compound  symmetry  case  expt.  theory  bulk elastic modulus [GPa]
Heusler TiNi2Sn  -  -  -  PBEsol  174
GaAlP2  P-4m2  -  -  PET-OMAD-S (machine-learned potential)  80
InGaN2  P-4m2  -  -  PBEsol  159
B3NP2  Imm2, No. 44  -  -  PET-OMat-S (machine-learned potential)  191
cubic strontium dichloride  -  -  bulk modulus = 33.5 GPa (fluorite, single crystal, 300 K, adiabatic, Hill average from single-crystal elastic constants, ultrasonic pulse)  PBEsol  38
SrCa  P4/mmm, No. 123  -  -  PET-OMAD-S (machine-learned potential)  14
In2GaAlSb4  P-42m  -  -  PET-OMAD-S (machine-learned potential)  44
MgHgS2  P-4m2, No. 115  -  -  SevenNet-l3i5 (machine-learned potential)  46
TaW2  I4/mmm  -  -  PET-OMAD-S (machine-learned potential)  251
zinc-blende HgSe  F-43m  at 4 GPa  HgSe (zincblende, F-43m) at ambient pressure: bulk modulus = 50 GPa  PBEsol  71
AgBiS2 (silver bismuth sulphide)  R-3m, No. 166  -  -  PBEsol  76
InI (indium monoiodide)  Cmcm, No. 63  at p = 1 GPa  -  PBEsol  27